Relaxed structures from a DFT study of Mg at the Σ3 (112)[1-10] symmetric tilt grain boundary in fcc Ir

They can include metastable forms and reference structures, such as a clean host or a free molecule. Learned potentials proposed many of the starting structures, and made any amorphous part.

A periodic cell (127 Ir and 1 Mg atoms), relaxed in r2SCAN with the first 16 atoms held:
128
Lattice="5.4376 6.6597 0 -5.4376 6.6597 0 0 0 25.5687" pbc="T T T"
Ir -0.68 1.606 0.54
Ir -3.399 8.266 0.54
Ir -0.68 8.266 0.54
Ir 2.039 8.266 0.54
Ir -4.758 6.097 1.374
Ir -2.039 6.097 1.374
Ir 0.68 6.098 1.374
Ir 3.399 6.097 1.374
Ir -2.039 2.767 24.195
Ir 0.68 2.768 24.195
Ir -2.039 9.427 24.195
Ir 0.68 9.427 24.195
Ir -3.399 4.936 25.029
Ir -0.68 4.936 25.029
Ir 2.039 4.936 25.029
Ir -0.68 11.596 25.029
Ir -0.681 3.863 2.009
Ir 2.038 3.862 2.007
Ir -0.68 10.523 2.007
Ir 2.039 10.523 2.008
Ir 0.681 1.669 2.839
Ir -2.037 8.325 2.838
Ir 0.683 8.329 2.839
Ir 3.4 8.322 2.838
Ir -3.403 6.102 3.701
Ir -0.678 6.103 3.701
Ir 2.04 6.103 3.694
Ir 4.754 6.102 3.693
Ir -2.04 3.883 4.39
Ir 0.679 3.886 4.387
Ir -2.04 10.547 4.393
Ir 0.677 10.545 4.388
Ir -0.682 1.677 5.218
Ir -3.4 8.341 5.211
Ir -0.682 8.34 5.211
Ir 2.039 8.337 5.218
Ir -4.751 6.127 6.015
Ir -2.041 6.134 6.032
Ir 0.669 6.127 6.015
Ir 3.397 6.129 6.038
Ir -0.68 3.895 6.742
Ir 2.042 3.896 6.741
Ir -0.687 10.556 6.741
Ir 2.035 10.554 6.743
Ir 0.675 1.682 7.568
Ir -2.041 8.336 7.567
Ir 0.68 8.341 7.568
Ir 3.397 8.332 7.58
Ir -3.404 6.136 8.374
Ir -0.678 6.136 8.374
Ir 2.039 6.129 8.382
Ir 4.753 6.128 8.383
Ir -2.042 3.918 9.075
Ir 0.696 3.934 9.077
Ir -2.042 10.583 9.081
Ir 0.659 10.594 9.077
Ir -0.677 1.705 9.937
Ir -3.408 8.348 9.938
Ir -0.682 8.348 9.937
Ir 2.027 8.364 9.938
Ir -4.733 6.145 10.743
Ir 0.649 6.146 10.745
Ir -2.042 6.156 10.78
Mg 3.395 6.219 10.925
Ir -0.674 3.924 11.389
Ir 2.02 3.902 11.402
Ir -0.668 10.561 11.403
Ir 2.026 10.583 11.389
Ir 0.657 1.736 12.243
Ir -2.043 8.411 12.239
Ir 0.694 8.397 12.242
Ir 3.395 8.503 12.29
Ir -2.044 5.032 13.327
Ir 0.686 5.031 13.326
Ir 0.664 11.691 13.326
Ir 3.394 4.947 13.367
Ir -3.404 7.2 14.143
Ir -0.682 7.2 14.142
Ir 2.048 7.187 14.129
Ir 4.741 7.187 14.129
Ir -2.042 2.782 14.828
Ir 0.673 2.769 14.8
Ir -2.042 9.406 14.839
Ir 0.68 9.429 14.8
Ir -3.405 4.978 15.628
Ir -0.683 4.979 15.628
Ir 2.031 4.975 15.643
Ir -0.681 11.635 15.644
Ir -4.763 7.205 16.474
Ir -2.041 7.207 16.473
Ir 0.679 7.206 16.473
Ir 3.396 7.207 16.47
Ir -0.681 2.764 17.188
Ir 2.034 2.761 17.193
Ir -0.68 9.421 17.193
Ir 2.035 9.424 17.187
Ir -2.041 4.979 18.004
Ir 0.676 4.978 18.008
Ir 3.397 4.978 18.005
Ir 0.68 11.637 18.009
Ir -3.402 7.192 18.815
Ir -0.681 7.192 18.815
Ir 2.036 7.192 18.816
Ir 4.756 7.192 18.816
Ir -2.04 2.768 19.537
Ir 0.677 2.77 19.54
Ir -2.041 9.429 19.539
Ir 0.68 9.429 19.54
Ir -3.4 4.985 20.354
Ir -0.682 4.985 20.354
Ir 2.037 4.986 20.355
Ir -0.682 11.645 20.355
Ir -4.759 7.2 21.171
Ir -2.04 7.2 21.17
Ir 0.678 7.2 21.171
Ir 3.397 7.199 21.171
Ir -0.682 2.756 21.875
Ir 2.037 2.756 21.874
Ir -0.681 9.416 21.874
Ir 2.038 9.416 21.874
Ir -2.039 4.989 22.727
Ir 0.679 4.988 22.728
Ir 3.399 4.99 22.728
Ir 0.681 11.648 22.728
Ir -3.4 7.188 23.558
Ir -0.681 7.189 23.558
Ir 2.038 7.188 23.558
Ir 4.757 7.188 23.558

A periodic cell (127 Ir and 1 Mg atoms), relaxed in r2SCAN with the first 16 atoms held:
128
Lattice="5.4376 6.6597 0 -5.4376 6.6597 0 0 0 25.5687" pbc="T T T"
Ir -0.68 1.606 0.54
Ir -3.399 8.266 0.54
Ir -0.68 8.266 0.54
Ir 2.039 8.266 0.54
Ir -4.758 6.097 1.374
Ir -2.039 6.097 1.374
Ir 0.68 6.098 1.374
Ir 3.399 6.097 1.374
Ir -2.039 2.767 24.195
Ir 0.68 2.768 24.195
Ir -2.039 9.427 24.195
Ir 0.68 9.427 24.195
Ir -3.399 4.936 25.029
Ir -0.68 4.936 25.029
Ir 2.039 4.936 25.029
Ir -0.68 11.596 25.029
Ir -0.679 3.86 2.007
Ir 2.04 3.86 2.007
Ir -0.682 10.52 2.007
Ir 2.038 10.52 2.009
Ir 0.681 1.662 2.841
Ir -2.038 8.323 2.84
Ir 0.683 8.322 2.841
Ir 3.4 8.324 2.84
Ir -3.4 6.095 3.695
Ir -0.682 6.095 3.695
Ir 2.04 6.097 3.695
Ir 4.754 6.097 3.695
Ir -2.04 3.877 4.387
Ir 0.679 3.88 4.389
Ir -2.04 10.536 4.387
Ir 0.678 10.54 4.389
Ir -0.677 1.665 5.22
Ir -3.398 8.327 5.21
Ir -0.683 8.328 5.211
Ir 2.033 8.325 5.22
Ir -4.763 6.111 6.026
Ir -2.041 6.116 6.031
Ir 0.681 6.111 6.026
Ir 3.397 6.111 6.036
Ir -0.681 3.881 6.733
Ir 2.038 3.877 6.747
Ir -0.683 10.537 6.746
Ir 2.037 10.54 6.734
Ir 0.671 1.663 7.555
Ir -2.042 8.33 7.564
Ir 0.682 8.323 7.555
Ir 3.396 8.334 7.56
Ir -3.398 6.117 8.379
Ir -0.686 6.117 8.378
Ir 2.032 6.118 8.387
Ir 4.759 6.118 8.387
Ir -2.041 3.887 9.071
Ir 0.679 3.894 9.073
Ir -2.042 10.551 9.097
Ir 0.676 10.553 9.073
Ir -0.684 1.678 9.939
Ir -3.418 8.323 9.935
Ir -0.671 8.324 9.935
Ir 2.032 8.338 9.938
Ir -2.042 6.092 10.689
Ir 3.396 6.132 10.768
Ir -4.742 6.156 10.772
Ir 0.658 6.155 10.771
Ir -0.678 3.901 11.408
Ir 2.026 3.914 11.39
Ir -0.674 10.573 11.389
Ir 2.03 10.561 11.407
Ir 0.642 1.735 12.243
Ir 0.711 8.395 12.242
Ir 3.395 8.389 12.246
Mg -2.043 8.417 12.293
Ir 3.394 5.022 13.33
Ir -2.044 5.1 13.312
Ir 0.676 5.06 13.325
Ir 0.674 11.72 13.326
Ir -3.431 7.234 14.179
Ir -0.655 7.233 14.178
Ir 2.031 7.22 14.16
Ir 4.757 7.22 14.16
Ir -2.042 2.807 14.791
Ir 0.68 2.803 14.785
Ir 0.674 9.462 14.785
Ir -2.042 9.468 14.902
Ir -3.397 4.995 15.628
Ir -0.69 4.995 15.629
Ir 2.031 4.997 15.633
Ir -0.681 11.657 15.633
Ir -4.765 7.226 16.497
Ir -2.041 7.239 16.468
Ir 0.682 7.227 16.497
Ir 3.396 7.229 16.482
Ir -0.684 2.787 17.181
Ir 2.027 2.781 17.207
Ir -0.673 9.44 17.207
Ir 2.038 9.447 17.181
Ir -2.041 4.997 18.002
Ir 0.674 4.995 18.007
Ir 3.397 4.998 18.004
Ir 0.681 11.655 18.007
Ir -3.399 7.207 18.826
Ir -0.683 7.207 18.826
Ir 2.036 7.209 18.818
Ir 4.756 7.209 18.818
Ir -2.041 2.782 19.538
Ir 0.675 2.785 19.54
Ir -2.041 9.444 19.544
Ir 0.682 9.445 19.539
Ir -3.4 4.996 20.355
Ir -0.683 4.996 20.355
Ir 2.038 4.999 20.356
Ir -0.683 11.659 20.356
Ir -4.761 7.209 21.174
Ir -2.04 7.208 21.177
Ir 0.68 7.209 21.174
Ir 3.397 7.209 21.176
Ir -0.683 2.764 21.877
Ir 2.036 2.765 21.873
Ir -0.68 9.425 21.873
Ir 2.04 9.423 21.877
Ir -2.039 4.995 22.728
Ir 0.68 4.993 22.729
Ir 3.399 4.994 22.728
Ir 0.68 11.652 22.729
Ir -3.4 7.191 23.561
Ir -0.68 7.19 23.561
Ir 2.039 7.191 23.56
Ir 4.757 7.191 23.561

A periodic cell (127 Ir and 1 Mg atoms), relaxed in r2SCAN with the first 16 atoms held:
128
Lattice="5.4376 6.6597 0 -5.4376 6.6597 0 0 0 25.5687" pbc="T T T"
Ir -0.68 1.606 0.54
Ir -3.399 8.266 0.54
Ir -0.68 8.266 0.54
Ir 2.039 8.266 0.54
Ir -4.758 6.097 1.374
Ir -2.039 6.097 1.374
Ir 0.68 6.098 1.374
Ir 3.399 6.097 1.374
Ir -2.039 2.767 24.195
Ir 0.68 2.768 24.195
Ir -2.039 9.427 24.195
Ir 0.68 9.427 24.195
Ir -3.399 4.936 25.029
Ir -0.68 4.936 25.029
Ir 2.039 4.936 25.029
Ir -0.68 11.596 25.029
Ir -0.679 3.86 2.022
Ir 2.04 3.859 2.004
Ir -0.682 10.519 2.005
Ir 2.037 10.52 2.022
Ir 0.681 1.659 2.839
Ir -2.037 8.327 2.845
Ir 0.681 8.319 2.84
Ir 3.4 8.32 2.845
Ir -3.401 6.098 3.695
Ir -0.68 6.098 3.695
Ir 2.038 6.093 3.703
Ir 4.756 6.093 3.703
Ir -2.041 3.885 4.4
Ir 0.669 3.876 4.38
Ir -2.04 10.54 4.401
Ir 0.687 10.536 4.38
Ir -0.68 1.665 5.22
Ir -3.397 8.327 5.216
Ir -0.685 8.327 5.217
Ir 2.035 8.325 5.221
Ir -4.761 6.116 6.04
Ir -2.041 6.096 6.024
Ir 0.678 6.116 6.04
Ir 3.396 6.096 6.054
Ir -0.679 3.878 6.749
Ir 2.024 3.874 6.744
Ir -0.669 10.534 6.745
Ir 2.034 10.537 6.75
Ir 0.695 1.687 7.566
Ir -2.042 8.318 7.562
Ir 0.659 8.346 7.566
Ir 3.396 8.317 7.571
Ir -3.404 6.114 8.388
Ir -0.68 6.115 8.389
Ir 2.03 6.121 8.394
Ir 4.762 6.121 8.395
Ir -2.041 3.893 9.092
Ir 0.646 3.9 9.091
Mg -2.042 10.556 9.096
Ir 0.709 10.561 9.092
Ir -0.684 1.663 9.948
Ir -3.409 8.311 9.944
Ir -0.68 8.309 9.944
Ir 2.033 8.323 9.948
Ir -4.775 6.113 10.769
Ir -2.042 6.127 10.767
Ir 0.691 6.113 10.769
Ir 3.396 6.143 10.787
Ir -0.678 3.885 11.421
Ir 2.036 3.889 11.417
Ir -0.683 10.549 11.417
Ir 2.03 10.545 11.422
Ir 0.674 1.719 12.244
Ir -2.042 8.388 12.231
Ir 0.679 8.378 12.244
Ir 3.395 8.393 12.248
Ir -2.044 5.064 13.322
Ir 0.673 5.066 13.324
Ir 3.394 5.061 13.314
Ir 0.677 11.725 13.324
Ir -3.403 7.225 14.155
Ir -0.682 7.226 14.155
Ir 2.04 7.23 14.162
Ir 4.75 7.23 14.162
Ir -2.042 2.807 14.79
Ir 0.678 2.807 14.792
Ir -2.042 9.464 14.788
Ir 0.675 9.466 14.793
Ir -3.403 5.002 15.624
Ir -0.684 5.003 15.624
Ir 2.035 5.001 15.623
Ir -0.684 11.661 15.623
Ir -4.759 7.232 16.48
Ir -2.042 7.229 16.48
Ir 0.677 7.231 16.48
Ir 3.396 7.231 16.482
Ir -0.683 2.788 17.179
Ir 2.037 2.786 17.177
Ir -0.684 9.446 17.177
Ir 2.036 9.448 17.179
Ir -2.041 4.998 18.001
Ir 0.678 4.998 17.999
Ir 3.397 4.999 17.998
Ir 0.678 11.658 17.999
Ir -3.401 7.21 18.82
Ir -0.682 7.21 18.819
Ir 2.037 7.21 18.819
Ir 4.756 7.21 18.819
Ir -2.041 2.787 19.532
Ir 0.678 2.786 19.532
Ir -2.041 9.446 19.531
Ir 0.677 9.446 19.532
Ir -3.401 4.998 20.351
Ir -0.681 4.998 20.352
Ir 2.038 4.998 20.352
Ir -0.682 11.658 20.352
Ir -4.76 7.21 21.172
Ir -2.041 7.209 21.173
Ir 0.678 7.21 21.173
Ir 3.397 7.209 21.173
Ir -0.681 2.766 21.87
Ir 2.038 2.765 21.87
Ir -0.681 9.425 21.87
Ir 2.038 9.425 21.87
Ir -2.039 4.993 22.727
Ir 0.68 4.994 22.726
Ir 3.399 4.993 22.726
Ir 0.68 11.654 22.726
Ir -3.4 7.191 23.558
Ir -0.68 7.191 23.559
Ir 2.039 7.191 23.559
Ir 4.757 7.191 23.559

A periodic cell (127 Ir and 1 Mg atoms), relaxed in r2SCAN with the first 16 atoms held:
128
Lattice="5.4376 6.6597 0 -5.4376 6.6597 0 0 0 25.5687" pbc="T T T"
Ir -0.68 1.606 0.54
Ir -3.399 8.266 0.54
Ir -0.68 8.266 0.54
Ir 2.039 8.266 0.54
Ir -4.758 6.097 1.374
Ir -2.039 6.097 1.374
Ir 0.68 6.098 1.374
Ir 3.399 6.097 1.374
Ir -2.039 2.767 24.195
Ir 0.68 2.768 24.195
Ir -2.039 9.427 24.195
Ir 0.68 9.427 24.195
Ir -3.399 4.936 25.029
Ir -0.68 4.936 25.029
Ir 2.039 4.936 25.029
Ir -0.68 11.596 25.029
Ir -0.68 3.859 2.016
Ir 2.039 3.858 2.014
Ir -0.68 10.519 2.01
Ir 2.038 10.519 2.014
Ir 0.681 1.66 2.842
Ir -2.037 8.319 2.842
Ir 0.681 8.319 2.842
Ir 3.401 8.32 2.843
Ir -3.403 6.091 3.697
Ir -0.681 6.088 3.695
Ir 2.039 6.091 3.697
Ir 4.757 6.084 3.698
Ir -2.045 3.872 4.404
Ir 0.682 3.872 4.405
Ir -2.039 10.53 4.395
Ir 0.677 10.529 4.395
Ir -0.682 1.658 5.217
Ir -3.401 8.315 5.216
Ir -0.682 8.321 5.224
Ir 2.037 8.316 5.216
Ir -4.761 6.102 6.038
Ir -2.043 6.105 6.029
Ir 0.679 6.105 6.029
Ir 3.397 6.101 6.038
Ir 2.031 3.869 6.741
Ir 2.042 10.529 6.741
Ir -0.682 3.877 6.761
Ir -0.681 10.532 6.766
Ir 0.677 1.653 7.565
Ir -2.039 8.317 7.567
Ir 0.674 8.317 7.566
Ir 3.395 8.313 7.565
Ir -3.406 6.1 8.395
Ir -0.682 6.081 8.377
Ir 2.041 6.099 8.396
Ir 4.755 6.082 8.415
Ir -2.047 3.881 9.088
Ir 0.682 3.881 9.088
Ir -2.049 10.536 9.112
Ir 0.684 10.537 9.111
Ir -0.685 1.651 9.945
Ir -3.387 8.329 9.94
Ir -0.685 8.29 9.913
Ir 2.017 8.328 9.941
Ir -4.759 6.133 10.759
Ir -2.042 6.111 10.765
Ir 0.676 6.111 10.764
Ir 3.393 6.133 10.759
Ir -0.684 3.885 11.423
Ir 2.002 3.869 11.425
Ir 2.068 10.528 11.426
Mg -0.683 10.495 11.475
Ir 0.677 1.713 12.25
Ir 0.704 8.35 12.224
Ir -2.071 8.351 12.224
Ir 3.394 8.373 12.25
Ir -2.055 5.076 13.325
Ir 0.685 5.076 13.325
Ir 3.387 5.102 13.326
Ir 0.681 11.761 13.327
Ir -0.683 7.246 14.143
Ir -3.392 7.245 14.176
Ir 2.025 7.246 14.176
Ir 4.753 7.228 14.16
Ir -2.042 2.823 14.793
Ir 0.676 2.823 14.792
Ir -2.041 9.478 14.772
Ir 0.675 9.479 14.772
Ir -3.398 5.012 15.63
Ir -0.684 5.014 15.622
Ir 2.03 5.012 15.63
Ir -0.684 11.667 15.607
Ir -4.759 7.242 16.482
Ir -2.039 7.245 16.488
Ir 0.673 7.245 16.488
Ir 3.393 7.242 16.482
Ir -0.683 2.795 17.176
Ir 2.038 2.796 17.178
Ir -0.683 9.461 17.172
Ir 2.034 9.455 17.178
Ir -2.043 5.007 17.994
Ir 0.68 5.007 17.994
Ir 3.397 5.006 17.999
Ir 0.677 11.666 17.999
Ir -3.402 7.217 18.821
Ir -0.682 7.216 18.824
Ir 2.037 7.217 18.821
Ir 4.755 7.216 18.82
Ir -2.04 2.794 19.531
Ir 0.677 2.793 19.531
Ir -2.04 9.452 19.531
Ir 0.677 9.452 19.531
Ir -3.4 5.003 20.352
Ir -0.682 5.004 20.35
Ir 2.036 5.003 20.352
Ir -0.682 11.663 20.35
Ir -4.758 7.213 21.172
Ir -2.041 7.213 21.174
Ir 0.678 7.213 21.173
Ir 3.396 7.213 21.172
Ir -0.681 2.769 21.868
Ir 2.038 2.769 21.869
Ir -0.682 9.428 21.87
Ir 2.037 9.429 21.869
Ir -2.04 4.995 22.727
Ir 0.682 4.996 22.727
Ir 3.4 4.996 22.727
Ir 0.68 11.656 22.727
Ir -3.4 7.193 23.559
Ir -0.681 7.192 23.56
Ir 2.039 7.192 23.559
Ir 4.757 7.192 23.559

A periodic cell (127 Ir and 1 Mg atoms), relaxed in r2SCAN with the first 16 atoms held:
128
Lattice="5.4376 6.6597 0 -5.4376 6.6597 0 0 0 25.5687" pbc="T T T"
Ir -0.68 1.606 0.54
Ir -3.399 8.266 0.54
Ir -0.68 8.266 0.54
Ir 2.039 8.266 0.54
Ir -4.758 6.097 1.374
Ir -2.039 6.097 1.374
Ir 0.68 6.098 1.374
Ir 3.399 6.097 1.374
Ir -2.039 2.767 24.195
Ir 0.68 2.768 24.195
Ir -2.039 9.427 24.195
Ir 0.68 9.427 24.195
Ir -3.399 4.936 25.029
Ir -0.68 4.936 25.029
Ir 2.039 4.936 25.029
Ir -0.68 11.596 25.029
Ir -0.68 3.861 2.007
Ir 2.038 3.861 2.008
Ir -0.68 10.518 2.004
Ir 2.038 10.521 2.009
Ir 0.685 1.662 2.844
Ir -2.036 8.323 2.838
Ir 0.68 8.323 2.839
Ir 3.398 8.322 2.843
Ir -3.401 6.093 3.696
Ir -0.681 6.098 3.701
Ir 2.037 6.093 3.697
Ir 4.756 6.097 3.7
Ir -2.039 3.881 4.389
Ir 0.677 3.881 4.389
Ir -2.039 10.538 4.395
Ir 0.677 10.538 4.396
Ir -0.682 1.673 5.219
Ir -3.407 8.328 5.2
Ir -0.681 8.33 5.218
Ir 2.044 8.328 5.2
Ir -4.757 6.115 6.036
Ir -2.038 6.116 6.031
Ir 0.675 6.116 6.031
Ir 3.393 6.115 6.037
Ir -0.682 3.868 6.748
Ir 2.037 3.882 6.748
Ir 2.038 10.541 6.748
Ir -0.682 10.532 6.766
Ir 0.68 1.667 7.564
Ir -2.054 8.325 7.56
Ir 0.69 8.325 7.56
Ir 3.393 8.326 7.565
Ir -3.376 6.134 8.388
Ir -0.683 6.111 8.401
Ir 2.012 6.134 8.389
Ir 4.756 6.114 8.398
Ir -2.045 3.899 9.087
Ir 0.681 3.9 9.087
Ir -2.046 10.567 9.084
Ir 0.681 10.565 9.084
Ir -0.685 1.67 9.945
Ir -3.422 8.323 9.945
Mg -0.684 8.322 9.908
Ir 2.052 8.323 9.944
Ir -4.759 6.13 10.775
Ir -2.06 6.115 10.772
Ir 0.694 6.115 10.771
Ir 3.394 6.13 10.775
Ir -0.683 3.894 11.403
Ir 2.058 3.876 11.412
Ir -0.683 10.546 11.417
Ir 2.013 10.536 11.411
Ir 0.68 1.722 12.248
Ir -2.055 8.394 12.237
Ir 0.689 8.393 12.238
Ir 3.391 8.381 12.248
Ir -2.042 5.054 13.32
Ir 0.674 5.054 13.321
Ir 3.395 5.051 13.332
Ir 0.674 11.71 13.332
Ir -0.683 7.23 14.136
Ir -3.397 7.222 14.16
Ir 2.031 7.222 14.16
Ir 4.754 7.216 14.156
Ir -2.044 2.799 14.795
Ir 0.678 2.799 14.796
Ir -2.041 9.464 14.811
Ir 0.676 9.463 14.812
Ir -3.4 4.998 15.625
Ir -0.685 5.002 15.622
Ir 2.032 4.999 15.625
Ir -0.684 11.661 15.631
Ir -4.759 7.228 16.48
Ir -2.041 7.23 16.479
Ir 0.677 7.23 16.479
Ir 3.395 7.228 16.48
Ir -0.682 2.783 17.18
Ir 2.034 2.786 17.182
Ir -0.683 9.442 17.186
Ir 2.039 9.445 17.182
Ir -2.041 4.997 18
Ir 0.677 4.996 18
Ir 3.396 4.996 18.003
Ir 0.679 11.656 18.003
Ir -3.401 7.209 18.819
Ir -0.682 7.207 18.821
Ir 2.037 7.209 18.819
Ir 4.755 7.208 18.82
Ir -2.04 2.785 19.534
Ir 0.677 2.785 19.534
Ir -2.04 9.444 19.534
Ir 0.677 9.444 19.534
Ir -3.4 4.997 20.353
Ir -0.682 4.996 20.352
Ir 2.037 4.997 20.353
Ir -0.682 11.657 20.353
Ir -4.758 7.209 21.171
Ir -2.041 7.209 21.174
Ir 0.679 7.209 21.174
Ir 3.396 7.209 21.172
Ir -0.681 2.765 21.872
Ir 2.036 2.765 21.872
Ir -0.681 9.424 21.871
Ir 2.039 9.425 21.872
Ir -2.039 4.993 22.728
Ir 0.68 4.994 22.727
Ir 3.4 4.994 22.727
Ir 0.68 11.654 22.728
Ir -3.399 7.191 23.558
Ir -0.68 7.191 23.56
Ir 2.038 7.19 23.559
Ir 4.757 7.191 23.559

A slab (128 Ir and 1 Mg atoms), relaxed in r2SCAN with the first 16 atoms held:
129
Lattice="5.4376 6.6597 0 -5.4376 6.6597 0 0 0 37.24" pbc="T T F"
Ir -2.042 2.775 17.245
Ir 0.677 2.776 17.245
Ir -2.042 9.435 17.245
Ir 0.677 9.435 17.245
Ir -3.402 4.942 18.081
Ir -0.683 4.942 18.081
Ir 2.036 4.942 18.081
Ir -0.683 11.602 18.081
Ir -0.683 1.612 19.157
Ir -3.402 8.273 19.157
Ir -0.683 8.272 19.157
Ir 2.036 8.272 19.157
Ir -4.761 6.105 19.993
Ir -2.042 6.105 19.993
Ir 0.677 6.106 19.993
Ir 3.396 6.105 19.993
Mg 2.034 2.874 5.556
Ir -2.043 5.091 6.487
Ir 0.673 5.088 6.482
Ir 3.393 5.088 6.482
Ir 0.672 11.751 6.487
Ir -3.404 7.223 7.15
Ir -0.682 7.229 7.198
Ir 2.033 7.221 7.197
Ir 4.748 7.228 7.198
Ir -2.052 2.77 7.838
Ir 0.68 9.43 7.837
Ir 0.645 2.772 7.859
Ir -2.016 9.432 7.86
Ir -3.405 4.975 8.723
Ir -0.691 4.982 8.71
Ir 2.033 4.986 8.713
Ir -0.681 11.641 8.712
Ir -4.759 7.241 9.51
Ir -2.051 7.241 9.51
Ir 0.667 7.238 9.515
Ir 3.398 7.238 9.515
Ir -0.692 2.785 10.244
Ir 2.033 2.785 10.232
Ir -0.678 9.444 10.245
Ir 2.034 9.438 10.237
Ir 0.674 4.99 11.041
Ir 3.394 4.99 11.041
Ir 0.676 11.651 11.05
Ir -2.046 4.99 11.05
Ir -3.404 7.212 11.843
Ir 2.034 7.211 11.846
Ir -0.685 7.208 11.852
Ir 4.753 7.208 11.852
Ir -2.046 2.783 12.59
Ir 0.674 2.787 12.586
Ir -2.041 9.447 12.587
Ir 0.678 9.443 12.59
Ir -3.404 5.006 13.406
Ir -0.685 5.004 13.408
Ir 2.034 5.004 13.408
Ir -0.685 11.664 13.408
Ir -4.761 7.214 14.212
Ir -2.043 7.214 14.212
Ir 0.675 7.213 14.211
Ir 3.396 7.214 14.211
Ir -0.683 2.77 14.92
Ir 2.035 2.769 14.918
Ir -0.684 9.43 14.919
Ir 2.035 9.429 14.921
Ir -2.042 5.003 15.781
Ir 0.677 5.003 15.781
Ir 3.396 5.002 15.781
Ir 0.678 11.662 15.781
Ir -3.402 7.197 16.607
Ir -0.683 7.197 16.605
Ir 2.036 7.196 16.605
Ir 4.755 7.197 16.605
Ir -0.683 3.867 20.629
Ir 2.036 3.867 20.629
Ir -0.683 10.527 20.629
Ir 2.036 10.527 20.628
Ir 0.677 1.673 21.456
Ir -2.042 8.333 21.456
Ir 0.677 8.333 21.456
Ir 3.396 8.333 21.456
Ir -3.402 6.101 22.32
Ir -0.683 6.101 22.321
Ir 2.035 6.101 22.32
Ir 4.754 6.101 22.321
Ir -2.043 3.885 23.022
Ir 0.676 3.885 23.022
Ir -2.042 10.545 23.022
Ir 0.676 10.545 23.022
Ir -0.685 1.677 23.829
Ir -3.404 8.336 23.829
Ir -0.685 8.336 23.829
Ir 2.034 8.336 23.829
Ir -4.762 6.118 24.653
Ir -2.043 6.118 24.653
Ir 0.676 6.118 24.653
Ir 3.395 6.118 24.653
Ir -0.684 3.881 25.384
Ir 2.034 3.881 25.384
Ir -0.684 10.541 25.384
Ir 2.034 10.541 25.384
Ir 0.675 1.662 26.196
Ir -2.044 8.322 26.196
Ir 0.675 8.322 26.196
Ir 3.394 8.322 26.196
Ir -3.404 6.116 27.006
Ir -0.685 6.116 27.006
Ir 2.033 6.117 27.006
Ir 4.752 6.116 27.006
Ir -2.045 3.912 27.71
Ir 0.673 3.912 27.71
Ir -2.045 10.572 27.71
Ir 0.674 10.572 27.71
Ir -0.686 1.654 28.523
Ir -3.405 8.314 28.523
Ir -0.686 8.314 28.523
Ir 2.032 8.314 28.523
Ir -4.764 6.098 29.402
Ir -2.045 6.098 29.402
Ir 0.674 6.098 29.402
Ir 3.393 6.098 29.402
Ir -0.685 3.898 30.027
Ir 2.034 3.898 30.027
Ir -0.685 10.558 30.027
Ir 2.034 10.558 30.027
Ir 0.674 1.768 30.744
Ir -2.045 8.428 30.744
Ir 0.674 8.428 30.744
Ir 3.393 8.428 30.744
